Calculated properties

Task: estimate the r²SCAN result for an O atom (bonded to 1 In, 1 Ga and 2 Zn; 2.75 Å from the defect) at an O vacancy (charge +2; the missing O was bonded to 2 In and 2 Zn; nearest metals Zn at 2.0 Å, In at 2.2 Å, In at 2.5 Å, Zn at 2.6 Å and Ga at 3.1 Å) in amorphous InGaZnO$_{4}$ (remark: such values missed their lab check; a learned potential made the glass; includes a lasting rearrangement of the glass).
Answer: quadrupole coupling C_Q of ¹⁷O -2.85 MHz and field-gradient asymmetry η 0.65